Simulation summary

a 5-layer stack of MoS2 in AbA BaB CbC BaB AbA stacking, sites lettered from the bottom, anions in capitals
functional: HSE06 on r2SCAN+rVV10 geometries
remark: not checked against measurements
valence band edge Ev at the zone centre relative to the vacuum above the top surface: -5.775 eV
layer-projected weight of the valence band maximum (VBM) on layer 1 from the bottom: 6 %
layer-projected weight of the valence band maximum (VBM) on layer 2 from the bottom: 26 %
layer-projected weight of the valence band maximum (VBM) on layer 3 from the bottom: 36 %
layer-projected weight of the valence band maximum (VBM) on layer 4 from the bottom: 26 %
layer-projected weight of the valence band maximum (VBM) on layer 5 from the bottom: 6 %

4-layer stack of InSe in AbbA BccB CaaC AccA stacking, sites lettered from the bottom, anions in capitals
functional: r2SCAN+rVV10
remark: not checked against measurements
valence band maximum with respect to the top-side vacuum level, at 0.11 of the Γ→K distance: -5.728 eV
layer-projected weight of the valence band maximum (VBM) on layer 1 from the bottom: 16 %
layer-projected weight of the valence band maximum (VBM) on layer 2 from the bottom: 36 %
layer-projected weight of the valence band maximum (VBM) on layer 3 from the bottom: 34 %
layer-projected weight of the valence band maximum (VBM) on layer 4 from the bottom: 14 %
EC(Γ) − E_vac,top: -4.550 eV

anti-aligned SnS₂ bilayer in the AbC AcB registry, sites lettered from the bottom, anions in capitals
functional: rev-vdW-DF2 with spin-orbit coupling
remark: not checked against measurements
vacuum-aligned VBM (top-side vacuum, at fractional distance 0.32 from Γ to M): -6.886 eV
layer-projected weight of the valence band maximum (VBM) on layer 1 from the bottom: 59 %
layer-projected weight of the valence band maximum (VBM) on layer 2 from the bottom: 41 %
M-valley conduction band edge Ec relative to the vacuum level on the upper side: -5.541 eV
share of the CBM partial charge density in layer 1 from the bottom: 36 %
share of the CBM partial charge density in layer 2 from the bottom: 64 %

WSe₂(bottom)/MoSe₂(middle)/WSe₂(top) trilayer in AbA CaC AcA registry, sites lettered from the bottom, anions in capitals, strained to a common lattice
functional: rev-vdW-DF2 with spin-orbit coupling
remark: not checked against measurements
VBM energy at K with the top-side vacuum level set to zero: -5.031 eV
layer-projected weight of the valence band maximum (VBM) on layer 1 from the bottom: 99 %
layer-projected weight of the valence band maximum (VBM) on layer 2 from the bottom: 1 %
layer-projected weight of the valence band maximum (VBM) on layer 3 from the bottom: 0.00 %
conduction band edge Ec at 0.56 of the Γ–K distance from the zone center, relative to the vacuum level on the upper side: -4.127 eV
share of the CBM partial charge density in layer 1 from the bottom: 12 %

a parallel bilayer of SnSe2 on ZrSe2 in AbC BcA stacking, sites lettered from the bottom, anions in capitals, strained to a common lattice
functional: HSE06 on r2SCAN+rVV10 geometries
remark: not checked against measurements
valence band edge Ev at the zone centre relative to the vacuum above the top surface: -6.275 eV
layer-projected weight of the valence band maximum (VBM) on layer 1 from the bottom: 98 %
layer-projected weight of the valence band maximum (VBM) on layer 2 from the bottom: 2 %
M-valley conduction band edge Ec relative to the vacuum level on the upper side: -5.184 eV
share of the CBM partial charge density in layer 1 from the bottom: 48 %
share of the CBM partial charge density in layer 2 from the bottom: 52 %

stack of α-In2Se3-type In2S3 (fourfold side down), α-In2Se3-type In2S3 (fourfold side down) and α-In2Se3-type In2S3 (fourfold side up) (bottom to top) in AbBcA BaAcB AcBbA stacking, sites lettered from the bottom, anions in capitals
functional: r2SCAN+rVV10
remark: not checked against measurements; rough, as the gap is nearly or fully closed
valence band maximum with respect to the top-side vacuum level, at 0.39 of the Γ→K distance: -5.634 eV
layer-projected weight of the valence band maximum (VBM) on layer 1 from the bottom: 0.00 %
layer-projected weight of the valence band maximum (VBM) on layer 2 from the bottom: 52 %
layer-projected weight of the valence band maximum (VBM) on layer 3 from the bottom: 48 %
EC(Γ) − E_vac,top: -5.569 eV
share of the CBM partial charge density in layer 1 from the bottom: 94 %

5L-WS₂ in the AbA/CaC/AcA/CaC/AbA stacking configuration, sites lettered from the bottom, anions in capitals
functional: rev-vdW-DF2
remark: not checked against measurements
valence-band maximum (VBM) vs. vacuum above the slab: -5.422 eV
CB edge position vs. top vacuum level: -4.357 eV

monolayer H-MoTe2 on a polar monolayer of CuInP2S6, √3×√3 on 1×1 cells, rotated by 30°, the polar layer strained to fit, the polar layer's dipole towards H-MoTe2, which lies on its side with the Cu
functional: rev-vdW-DF2 with spin-orbit coupling
remark: not checked against measurements
valence band maximum relative to the vacuum above (at Γ in the supercell's folded zone): -4.963 eV
layer-projected weight of the valence band maximum (VBM) on layer 1 from the bottom: 0.00 %
layer-projected weight of the valence band maximum (VBM) on layer 2 from the bottom: 100 %
conduction band minimum at the supercell Γ point relative to the vacuum level above: -4.134 eV
share of the CBM partial charge density in layer 1 from the bottom: 90 %
share of the CBM partial charge density in layer 2 from the bottom: 10 %

5-layer stack of WSe2 in AbA BcB CaC BcB CaC stacking, sites lettered from the bottom, anions in capitals
functional: rev-vdW-DF2
remark: not checked against measurements
valence-band maximum (VBM) vs. vacuum above the slab: -5.116 eV
CB edge position vs. top vacuum level: -4.059 eV

a 5-layer stack of BN in Ab Bc Cb Bc Ca stacking, sites lettered from the bottom, anions in capitals
functional: optB86b-vdW
remark: not checked against measurements
valence-band maximum (VBM) vs. vacuum above the slab: -5.721 eV
CB edge position vs. top vacuum level: -1.620 eV

single-layer Ga₂Se₃ with an α-In₂Se₃-type structure, at -2% biaxial strain, relaxed from a polar start, fourfold metal below and sixfold above
functional: HSE06 on r2SCAN+rVV10 geometries
remark: not checked against measurements
vacuum-aligned VBM (top-side vacuum, at fractional distance 0.28 from Γ to M): -6.449 eV
M-valley conduction band edge Ec relative to the vacuum level on the upper side: -4.619 eV

anti-aligned ZrSe₂ bilayer in the AbC AcB registry, under a vertical pressure of 2 GPa, sites lettered from the bottom, anions in capitals
functional: r2SCAN+rVV10
remark: not checked against measurements
valence band edge Ev at the zone centre relative to the vacuum above the top surface: -5.923 eV
layer-projected weight of the valence band maximum (VBM) on layer 1 from the bottom: 71 %
layer-projected weight of the valence band maximum (VBM) on layer 2 from the bottom: 29 %
M-valley conduction band edge Ec relative to the vacuum level on the upper side: -5.144 eV
share of the CBM partial charge density in layer 1 from the bottom: 6 %
share of the CBM partial charge density in layer 2 from the bottom: 94 %

single-layer GeS with the SnS-type structure, at +2% biaxial strain, relaxed from a polar start
functional: r2SCAN+rVV10
remark: not checked against measurements
valence band edge Ev at the zone centre relative to the vacuum above the top surface: -5.382 eV
conduction band edge Ec at 0.77 of the Γ–Y distance from the zone center, relative to the vacuum level on the upper side: -3.291 eV

monolayer PtSe₂ on monolayer SnS₂ (parallel, AbC BcA stacking), sites lettered from the bottom, anions in capitals, strained to a common lattice
functional: rev-vdW-DF2
remark: not checked against measurements
valence-band maximum (VBM) vs. vacuum above the slab: -5.833 eV
CB edge position vs. top vacuum level: -5.414 eV

7-layer-thick MoSe₂ film stacked AbA-BcB-CaC-AbA-BcB-CaC-AbA, sites lettered from the bottom, anions in capitals
functional: LDA
remark: not checked against measurements
valence-band maximum (VBM) vs. vacuum above the slab: -5.271 eV
CB edge position vs. top vacuum level: -4.659 eV

bilayer of GaSe-type In2SSe (Se-In-In-S from the bottom) on InSe in AbbA CbbC stacking, sites lettered from the bottom, anions in capitals, strained to a common lattice
functional: rev-vdW-DF2 with spin-orbit coupling
remark: not checked against measurements
valence band maximum with respect to the top-side vacuum level, at 0.22 of the Γ→K distance: -6.073 eV
layer-projected weight of the valence band maximum (VBM) on layer 1 from the bottom: 48 %
layer-projected weight of the valence band maximum (VBM) on layer 2 from the bottom: 52 %
EC(Γ) − E_vac,top: -5.120 eV
share of the CBM partial charge density in layer 1 from the bottom: 42 %
share of the CBM partial charge density in layer 2 from the bottom: 58 %

SnSe₂ on HfSe₂ (antiparallel heterobilayer, AbC AcB stacking), sites lettered from the bottom, anions in capitals, strained to a common lattice
functional: optB86b-vdW
remark: not checked against measurements
valence-band maximum (VBM) vs. vacuum above the slab: -5.730 eV
CB edge position vs. top vacuum level: -5.339 eV

1L α-In₂Se₃, at -2% biaxial strain, relaxed from a polar start, fourfold metal below and sixfold above
functional: LDA
remark: not checked against measurements; another form is lower than the polar one
valence-band maximum (VBM) vs. vacuum above the slab: -6.336 eV
CB edge position vs. top vacuum level: -5.557 eV

monolayer WSe2 on a polar monolayer of α-In2Se3-type In2S3, 2×2 on √3×√3 cells, rotated by 30°, the polar layer strained to fit, the polar layer's dipole towards WSe2, which lies on its fourfold side
functional: rev-vdW-DF2
remark: not checked against measurements
valence-band maximum (VBM) vs. vacuum above the slab: -5.325 eV
CB edge position vs. top vacuum level: -4.304 eV

a parallel bilayer of boron phosphide on MoS2 in AbA Bc stacking, sites lettered from the bottom, anions in capitals, strained to a common lattice
functional: r2SCAN+rVV10
remark: not checked against measurements
VBM energy at K with the top-side vacuum level set to zero: -5.310 eV
layer-projected weight of the valence band maximum (VBM) on layer 1 from the bottom: 2 %
layer-projected weight of the valence band maximum (VBM) on layer 2 from the bottom: 98 %
conduction band minimum at K relative to the top vacuum level: -4.303 eV
share of the CBM partial charge density in layer 1 from the bottom: 8 %
share of the CBM partial charge density in layer 2 from the bottom: 92 %

parallel-stacked bilayer H-MoTe₂ (AbA BcB), at +4% biaxial strain, sites lettered from the bottom, anions in capitals
functional: HSE06 on r2SCAN+rVV10 geometries
remark: not checked against measurements
valence band edge Ev at the zone centre relative to the vacuum above the top surface: -5.007 eV
layer-projected weight of the valence band maximum (VBM) on layer 1 from the bottom: 46 %
layer-projected weight of the valence band maximum (VBM) on layer 2 from the bottom: 54 %
conduction band minimum at K relative to the top vacuum level: -4.312 eV
share of the CBM partial charge density in layer 1 from the bottom: 100 %
share of the CBM partial charge density in layer 2 from the bottom: 0.00 %

an antiparallel bilayer of HfS2 in AbC AcB stacking, under a vertical pressure of 8 GPa, sites lettered from the bottom, anions in capitals
functional: rev-vdW-DF2 with spin-orbit coupling
remark: not checked against measurements
valence band edge Ev at the zone centre relative to the vacuum above the top surface: -6.391 eV
layer-projected weight of the valence band maximum (VBM) on layer 1 from the bottom: 48 %
layer-projected weight of the valence band maximum (VBM) on layer 2 from the bottom: 52 %
M-valley conduction band edge Ec relative to the vacuum level on the upper side: -5.354 eV
share of the CBM partial charge density in layer 1 from the bottom: 55 %
share of the CBM partial charge density in layer 2 from the bottom: 45 %

heterostructure of monolayer InSe on polar monolayer α-In₂Se₃, 1×1 on 1×1 cells, the polar layer strained to fit, the polar layer's dipole away from InSe, which lies on its sixfold side
functional: HSE06 on r2SCAN+rVV10 geometries
remark: not checked against measurements
valence band maximum with respect to the top-side vacuum level, at 0.26 of the Γ→K distance: -6.341 eV
layer-projected weight of the valence band maximum (VBM) on layer 1 from the bottom: 17 %
layer-projected weight of the valence band maximum (VBM) on layer 2 from the bottom: 83 %
EC(Γ) − E_vac,top: -5.243 eV
share of the CBM partial charge density in layer 1 from the bottom: 92 %
share of the CBM partial charge density in layer 2 from the bottom: 8 %

SnS₂ on HfS₂ (antiparallel heterobilayer, AbC BaC stacking), sites lettered from the bottom, anions in capitals, strained to a common lattice
functional: LDA
remark: not checked against measurements
valence-band maximum (VBM) vs. vacuum above the slab: -6.520 eV
CB edge position vs. top vacuum level: -5.574 eV

single-layer Ga₂S₃ with an α-In₂Se₃-type structure, at +2% biaxial strain, relaxed from a polar start, fourfold metal below and sixfold above
functional: r2SCAN+rVV10
remark: not checked against measurements
vacuum-aligned VBM (top-side vacuum, at fractional distance 0.36 from Γ to M): -7.274 eV
EC(Γ) − E_vac,top: -5.209 eV

single-layer GeSe with the SnS-type structure, at +4% strain along the zigzag axis with the other axis held, relaxed from a polar start
functional: PBEsol
remark: not checked against measurements; another form is lower than the polar one
valence-band maximum (VBM) vs. vacuum above the slab: -4.719 eV
CB edge position vs. top vacuum level: -3.714 eV

AbA BaB AcA-stacked MoS₂/MoS₂/WS₂ heterotrilayer (bottom layer first), sites lettered from the bottom, anions in capitals, strained to a common lattice
functional: r2SCAN+rVV10
remark: not checked against measurements
valence band edge Ev at the zone centre relative to the vacuum above the top surface: -5.556 eV
layer-projected weight of the valence band maximum (VBM) on layer 1 from the bottom: 10 %
layer-projected weight of the valence band maximum (VBM) on layer 2 from the bottom: 48 %
layer-projected weight of the valence band maximum (VBM) on layer 3 from the bottom: 41 %
conduction band minimum at K relative to the top vacuum level: -4.413 eV
share of the CBM partial charge density in layer 1 from the bottom: 0.00 %

WSSe on MoSe₂ (bilayer, AbA BcB, Se-W-S bottom to top), sites lettered from the bottom, anions in capitals, strained to a common lattice
functional: optB86b-vdW
remark: not checked against measurements
valence-band maximum (VBM) vs. vacuum above the slab: -5.863 eV
CB edge position vs. top vacuum level: -4.719 eV

WSSe on WSe₂ (bilayer, AbA BcB, S-W-Se bottom to top), sites lettered from the bottom, anions in capitals, strained to a common lattice
functional: optB86b-vdW
remark: not checked against measurements
valence-band maximum (VBM) vs. vacuum above the slab: -4.659 eV
CB edge position vs. top vacuum level: -3.628 eV

monolayer HfSe2 on a polar monolayer of CuInP2Se6, √3×√3 on 1×1 cells, rotated by 30°, the polar layer strained to fit, the polar layer's dipole towards HfSe2, which lies on its side with the Cu
functional: HSE06 on r2SCAN+rVV10 geometries
remark: not checked against measurements
valence band maximum relative to the vacuum above (at Γ in the supercell's folded zone): -6.103 eV
layer-projected weight of the valence band maximum (VBM) on layer 1 from the bottom: 6 %
layer-projected weight of the valence band maximum (VBM) on layer 2 from the bottom: 94 %
conduction band minimum relative to the vacuum above (at M in the supercell's folded zone): -4.820 eV
share of the CBM partial charge density in layer 1 from the bottom: 1 %
share of the CBM partial charge density in layer 2 from the bottom: 99 %

3-layer stack of GaS in AbbA CaaC AbbA stacking, sites lettered from the bottom, anions in capitals
functional: rev-vdW-DF2
remark: not checked against measurements
valence-band maximum (VBM) vs. vacuum above the slab: -6.002 eV
CB edge position vs. top vacuum level: -4.150 eV

MoSe₂/In₂S₃ heterobilayer with polar α-In₂Se₃-type In₂S₃, 2×2 on √3×√3 cells, rotated by 30°, the polar layer strained to fit, the polar layer's dipole away from MoSe2, which lies on its sixfold side
functional: rev-vdW-DF2 with spin-orbit coupling
remark: not checked against measurements; rough, as the gap is nearly or fully closed
valence band maximum relative to the vacuum above (at K in the supercell's folded zone): -5.441 eV
layer-projected weight of the valence band maximum (VBM) on layer 1 from the bottom: 0.00 %
layer-projected weight of the valence band maximum (VBM) on layer 2 from the bottom: 100 %
conduction band minimum at the supercell Γ point relative to the vacuum level above: -5.440 eV
share of the CBM partial charge density in layer 1 from the bottom: 74 %
share of the CBM partial charge density in layer 2 from the bottom: 26 %